Calculated properties

With r²SCAN+rVV10, we obtain for monoclinic Sc2MgGeP4 in No. 10 a magnetic moment of 0.00 μB/atom.
Calculations on rhombohedral Bi2As2Se3 in No. 166 with r²SCAN with spin-orbit coupling yield an electronic band gap (r2SCAN meta-GGA, SOC included) of 0.03 eV.
With r2SCAN, we obtain for hexagonal LiFe3Ni3SiP3 in No. 187 a modulus of elasticity in shear of 79 GPa and a Young's modulus E of 200 GPa.
Calculations on tetragonal Nb5MoSb2 in No. 132 with r2SCAN yield a H2 uptake by weight in the first reaction step of 0.61 %.
With r2SCAN, we obtain for YbNi3 in R-3m (remark: the magnetic order is undecided) a largest local moment of 0.46 Bohr magnetons, a magnetization of 0.28 T, an abs((N_↑ − N_↓)/(N_↑ + N_↓)) at EF of 73 % and a FM stabilisation energy against the most favourable competing order of -2 meV per magnetic atom. In the lab, it shows a saturation moment per atom of 0.5 μB (probably not fully saturated).
With r2SCAN, we obtain for orthorhombic YMn3AlB in No. 38 a largest local moment of 3.02 Bohr magnetons, a magnetization of 0.00 T, an abs((N_↑ − N_↓)/(N_↑ + N_↓)) at EF of 0.00 % and a FM stabilisation energy against the most favourable competing order of -6 meV per magnetic atom.
With r²SCAN+U, we obtain for inverse spinel Co2MnO4 in No. 74 an enthalpy of formation of -1.54 eV atom⁻¹.
With r²SCAN+rVV10, we obtain for triclinic Bi2CuInO6 in No. 2 an enthalpy of formation of -1.27 eV atom⁻¹.
Calculations on orthorhombic MoFeSi in No. 62 (double counting: fixed, bands: r2scan, kelvin: 600) with r²SCAN+DMFT at 600 K with a fixed double counting, paramagnetic yield a paramagnetic DMFT band gap of 0.0 eV and a DMFT long-time local moment along one axis in the paramagnetic state, maximum over sites of 0.80 Bohr magnetons.
With r²SCAN+rVV10, we obtain for monoclinic Hg2GeBi4 in No. 6 a density of 9.87 g/cc, an energy above the lowest-energy combination of other phases of 47 meV atom⁻¹, a cohesion energy of 2.20 eV atom⁻¹ and an electronic DOS g(EF) of 0.18 per eV per atom.
With r2SCAN, we obtain for Zr3Nb2Sn2Si in Fmm2 a magnetic moment of 0.00 μB/atom.
With r²SCAN+rVV10, we obtain for orthorhombic MnRu2Se5 in No. 29 an atomic volume of 18.0 Å^3/atom.